First-principles data

NaCo2As2 (space group I4/mmm) was studied in r²SCAN, where its resistivity at 300 K equals 33.2 μΩ cm.
Li₃BiO₄ (space group P4₂/mnm) was studied in r²SCAN, where its mean electron effective mass equals 0.59 electron masses.
Within r²SCAN, Rb₃TmU₃O₁₂ (space group R3̄m) (remark: 4f moments left out) is found to have a net magnetic moment of 0.00 μB per atom.
Na₅PbSb (space group R3m) was studied in r²SCAN, where its density equals 3.84 g/cm³, its cohesive energy equals 1.86 eV/atom and its states at Fermi level equals 0.357 per eV per atom.
SrMo2N2 (space group R-3m) was studied in PBEsol, where its volume equals 13.1 Å³ per atom.
orthorhombic RbCaF₃ was studied in DD-r²SCANH with spin-orbit coupling, where its excess of the least direct gap over the band gap by DD-r2SCANH equals 0.00 eV.
YBiCu₂S₄ (space group P3m1) was studied in r²SCAN, where its net magnetic moment equals 0.00 μB per atom.
Within r²SCAN+rVV10, YScTe₂ (space group P3̄m1) is found to have a density of 5.91 g/cm³, an energy above competing phases of 13 meV/atom, a cohesive energy of 4.85 eV/atom and a states at Fermi level of 0.64 per eV per atom.